First-principles data

- gaseous PMe2(NEt2): PBE0-D3(BJ) dipole moment 1.39 D, HOMO energy -6.15 eV, theoretical HOMO-LUMO gap 5.94 eV, zero-point energy 564.3 kJ/mol, standard entropy at 298 K 438 J/(mol K), harmonic wavenumber of the strongest infrared band 3122 cm-1
- gaseous [BCl2Br]2: PBE0-D3(BJ) dipole moment 0.04 D, HOMO energy -8.66 eV, theoretical HOMO-LUMO gap 6.71 eV, zero-point energy 38.5 kJ/mol, standard entropy at 298 K 471 J/(mol K), harmonic wavenumber of the strongest infrared band 893 cm-1